vacuum-separated Hf₀.₅Zr₀.₅O₂ (100) slab containing 6 cation planes and constructed from the antipolar orthorhombic structure (space group Pbca), indexed on a 10.0 × 5.2 × 5.1 Å cell, Hf and Zr in alternate planes, at -3% biaxial strain, bare; one-shot HSE06 on r2SCAN+rVV10 orbitals and geometries (remark: not checked against measurements; it may have no barrier to the lower form; only metastable; the k-mesh can miss a band edge); average ionization potential of the two surfaces 8.42 eV; average electron affinity (EA) of the top and bottom surfaces 3.12 eV; calculated VBM–CBM gap (counting any surface states) 5.30 eV